TiMo3Fe8 in #156, [0001] axis strained uniaxially by -0.5%
functional: PET-OMat-S (machine-learned potential)
strain energy: 0.208 meV atom⁻¹
σ (uniaxial, tension positive): -1.090 GPa